Q: What does PET-OMat-S (machine-learned potential) give for MnCaSSe [Cm, no. 8] (+1.6% [100] uniaxial strain, lateral dimensions fixed)?
A: The strain energy Es is 1.648 meV atom⁻¹ and the applied uniaxial stress (σ > 0 for tension) is 1.469 GPa.

Task: estimate the SevenNet-0 (machine-learned potential) result for Pb3ZrTi2O9 [P4mm] (+2.4% biaxial strain in the (100) plane).
Answer: strain energy Es 5.164 meV atom⁻¹ and average in-plane stress (tensile positive) 2.252 GPa

Task: estimate the GFN1-xTB (tight binding) result for α-Ga2O3 [R-3c] (+1.5% biaxial strain in the (0001) plane).
Answer: strain energy Es 4.288 meV atom⁻¹ and average in-plane stress (tensile positive) 4.266 GPa

Q: What does PET-OMat-S+D3(BJ) (machine-learned potential) give for TiVO3 [R3c] (-0.8% biaxial strain in the (11-20) plane)?
A: The strain energy Es is 1.057 meV atom⁻¹ and the average in-plane stress (tensile positive) is -2.030 GPa.